DFT results

compound & system & theory & remark & average displacement of the anions with respect to the cations [Å] & effective charge per anion over the polarization reversal path [e] \\
\hline
polar orthorhombic HfO2 (space group Pca2_1) with 3.12% of the cations replaced by Al and 3.12% by Nb & all stresses relaxed to zero, one SQS model Hf30AlNbO64, homogeneous (not domain-wall) switching with polar and spacer layers swapped & r2SCAN+rVV10 & - & 0.546 & -1.95 \\
B-doped polar orthorhombic Hf0.5Zr0.5O2 (Pca2₁) with B on 6.25% of cation sites and charge-compensating vacancies on 1.56% of O sites & stress-free, single Hf15Zr15B2O63 special quasirandom structure, collective polarization reversal through the nonpolar tetragonal intermediate & r2SCAN+rVV10 & the tetragonal structure is distorted & 0.495 & -1.97 \\
polar orthorhombic ZrO2 (space group Pca2_1) with 3.12% of the cations replaced by In and 3.12% by Ta & fully relaxed, one Zr30InTaO64 SQS, uniform shift-across (SA) switching path through Pbcm, O passing through the cation planes & r2SCAN+rVV10 & - & 0.697 & -2.03 \\
Pca21-phase ZrO2 with tin on 6.25% of its cation sites and charge-uncompensated vacancies on 3.12% of its O sites & all stresses relaxed to zero, one SQS model Zr30Sn2O62, homogeneous (not domain-wall) switching with polar and spacer layers swapped & r2SCAN+rVV10 & - & 0.533 & -1.98 \\
Mg and Hf co-doped wurtzite AlN (12.5% and 12.5% of cation sites, respectively) & zero stress, single Al36Mg6Hf6N48 SQS, homogeneous polarization switching via the nonpolar h-BN-like phase & r2SCAN+rVV10 & - & 1.102 & -3.00 \\
polar orthorhombic (Pca21) Hf0.5Zr0.5O2 with In on 12.5% of the cation sites and Nb on 12.5% of the cation sites & stress-free, one quasi-random Hf12Zr12In4Nb4O64 cell, uniform polarization reversal with oxygen crossing the cation planes, through Pbcm & r2SCAN+rVV10 & - & 0.697 & -2.02 \\
polar o-HfO2 with 50% of the cations replaced by Zr & fully relaxed, one Hf16Zr16O64 SQS, uniform shift-across (SA) switching path through Pbcm, O passing through the cation planes & r2SCAN+rVV10 & - & 0.692 & -2.03 \\
polar orthorhombic (Pca21) Hf0.5Zr0.5O2 with Sc on 6.25% of the cation sites and F on 3.12% of the anion sites & stress-free, one quasi-random Hf15Zr15Sc2O62F2 cell, uniform polarization reversal with oxygen crossing the cation planes, through Pbcm & r2SCAN+rVV10 & - & 0.698 & -1.96 \\
Ca and Si co-doped wurtzite AlN (8.33% and 8.33% of cation sites, respectively) & ε = 0% (biaxial), (0001) film, Al40Ca4Si4N48 SQS supercell, collective wurtzite-to-wurtzite inversion via the layered-hexagonal geometry & r2SCAN+rVV10 & - & 1.194 & -2.98 \\
Dy-doped polar orthorhombic ZrO2 (Pca2₁) with Dy on 6.25% of cation sites and charge-compensating vacancies on 1.56% of O sites & stress-free, single Zr30Dy2O63 special quasirandom structure, collective polarization reversal through the nonpolar tetragonal intermediate & r2SCAN+rVV10 & - & 0.529 & -1.97 \\
polar Pca2₁ phase of HfO2 with 12.5 cat.% Y and F on 6.25% of anion sites & fully relaxed, one Hf28Y4O60F4 SQS, uniform shift-across (SA) switching path through Pbcm, O passing through the cation planes & r2SCAN+rVV10 & - & 0.713 & -1.89 \\
polar o-ZrO2 with 6.25% of the cations replaced by Si & (111) film with εxx = εyy = 0% in the film plane, one Zr30Si2O64 SQS supercell, homogeneous reversal via space group Pbcm, O atoms traversing the cation planes & r2SCAN+rVV10 & - & 0.829 & -2.02 \\